Simulation summary

1. orthorhombic Mg2B (magnesium boride) (Pnma): DFT (PBEsol) volume 14.8 Å³ per atom
2. tetragonal CaHI (P4/nmm): r²SCAN+rVV10 electron mass in the lightest direction 0.45 mₑ, electron mass in the heaviest direction 0.58 mₑ, density-of-states mass of the electrons 0.84 mₑ, electrons' distance to the next band at their edge 0.00 eV, electrons' least distance to the next band, among the states near their edge 0.00 eV, hole mass in the lightest direction 0.32 mₑ
3. trigonal Ba2TiNbS6 (barium titanium niobium sulfide) (P-3m1): r²SCAN+rVV10 density 4.38 g/cm³, energy above competing phases -13 meV/atom, cohesive energy 5.35 eV/atom, states at Fermi level 0.11 per eV per atom
4. tetragonal SrTiN2 (strontium titanium nitride) (P4/nmm): DFT (r2SCAN) (remark: or more) electron mass in the heaviest direction 50 mₑ
5. tetragonal K-In compound K2In3 (I4/mmm): hybrid DFT (HSE06) calculated least direct gap 0.74 eV
6. hexagonal ZrCo3B2 (zirconium cobalt boride) (P6/mmm): DFT (r2SCAN) density 7.90 g/cm³, cohesive energy 5.82 eV/atom, states at Fermi level 0.43 per eV per atom
7. RbHI2 (I4/mcm): r²SCAN+rVV10 volume 36.2 Å³ per atom
8. RbBF4 (Cmcm): r²SCAN+rVV10 formation energy -3.25 eV per atom; vs experiment: RbBF4 (Pnma): formation enthalpy = -1880 kJ/mol